| Formula | Symmetry | Functional | Remark | Lowest plasmon resonance energy (max-conductivity or avg. polarization) [eV] |
|---|---|---|---|---|
| Sc5In2Bi2 | Cmce, No. 64 | r2SCAN+rVV10, for the best-conducting or the mean polarisation | above a zero of ε1 at 0.20 eV that is too damped to count | 13.98 |